Crystal & Case & Method & Formation energy (charge +1, Fermi level at VBM) [eV] & Formation energy (charge 0, Fermi level at VBM) [eV] & Formation energy (charge -1, Fermi level at VBM) [eV] & Formation energy (charge -2, Fermi level at VBM) [eV] & Formation energy (charge -3, Fermi level at VBM) [eV] \\
\hline
perovskite cesium calcium fluoride & Ca on the Cs site, growth conditions giving the lowest defect formation energy & r2SCAN with HSE06 band edges & -5.54 & 2.50 & 11.09 & 20.50 & 30.26 \\